formula; space group; case; functional; mean electron effective mass [m_e]
Mo₂WS₅Te; Cm, monoclinic; two-dimensional crystal, 1L; HSE12s; 0.42
InTlKF₇; Amm2, orthorhombic; -; r²SCAN; 0.50